Simulation summary

C on a lattice site complexed with H in an interstitial position (C_Si–H_i) in Si (charge -1, C3v symmetry, local vibrational mode: the 2nd highest of 4, a bend or wag of H across its bond to C, 2-fold degenerate) was studied in r2SCAN, where its share of the mode's kinetic energy (on the defect's H) equals 0.91 and its share of the mode's kinetic energy (on the defect's C) equals 0.08.
Within r2SCAN, Nb on Hf's site next to interstitial H in monoclinic HfO2 [P21/c] (charge 0, C1 symmetry, local vibrational mode: the 3rd highest of 3) is found to have a share of the mode's kinetic energy (on the defect's H) of 0.91.
Within r2SCAN, Ca on Ga's site next to Li on Ga's site in wurtzite GaN [P63mc] (charge -2, Cs symmetry, local vibrational mode: the highest of 5 found about its light atoms, mainly a stretch of N-Li, in a phonon gap) (remark: the defect has a further local mode, which wasn't calculated; further local modes may be missing) is found to have a share of the mode's kinetic energy (on an N 2.02 Å from the defect's Li) of 0.42, a share of the mode's kinetic energy (on an N 1.99 Å from the defect's Li, the higher in share of 2 such) of 0.11, a share of the mode's kinetic energy (on the defect's Li) of 0.11, a share of the mode's kinetic energy (on an N 1.99 Å from the defect's Li, the lower in share of 2 such) of 0.09 and a share of the mode's kinetic energy (on an N 2.04 Å from the defect's Li) of 0.05.
A C dopant on an O site complexed with F in an interstitial position (C_O–F_i) in low quartz (SiO2) (charge -1, C1 symmetry, local vibrational mode: the only one, shared by the defect's F and C, in a phonon gap) was studied in r2SCAN, where its share of the mode's kinetic energy (on the defect's C) equals 0.57, its share of the mode's kinetic energy (on the defect's F) equals 0.23, its share of the mode's kinetic energy (on a Si 1.74 Å from the defect's C, the higher in share of 2 such) equals 0.05, its share of the mode's kinetic energy (on a Si 1.74 Å from the defect's C, the lower in share of 2 such) equals 0.04 and its angle of the motion from the c axis (for the defect's C) equals 66 degrees.
A Mg dopant on a Si site complexed with a Mg dopant on a Si site (Mg_Si–Mg_Si) in β-Si3N4 (charge -2, C1 symmetry, local vibrational mode: the 2nd highest of 2 found about its light atoms, mostly of atoms other than the defect's Mg) was studied in r2SCAN (remark: the defect has a further local mode, which wasn't calculated; further local modes may be missing), where its share of the mode's kinetic energy (on an N 1.92 Å from the defect's Mg) equals 0.66, its share of the mode's kinetic energy (on a nearby Si, the higher in share of 2 such) equals 0.09, its share of the mode's kinetic energy (on a nearby Si, the lower in share of 2 such) equals 0.06 and its share of the mode's kinetic energy (on an N 1.94 Å from the defect's Mg) equals 0.03.
Interstitial C complexed with interstitial C (C_i–C_i) in 4H-SiC [P6_3mc] (4H polytype, charge 0, Cs symmetry, local vibrational mode: the 3rd highest of 7, mainly a stretch of C-C) was studied in r2SCAN, where its share of the mode's kinetic energy (on the other of the defect's two C) equals 0.49, its share of the mode's kinetic energy (on a C 1.44 Å from the defect's C) equals 0.35, its share of the mode's kinetic energy (on one of the defect's two C) equals 0.10, its share of the mode's kinetic energy (on a C 1.42 Å from the defect's C) equals 0.04 and its angle of the motion from the c axis (for the other of the defect's two C) equals 72 degrees.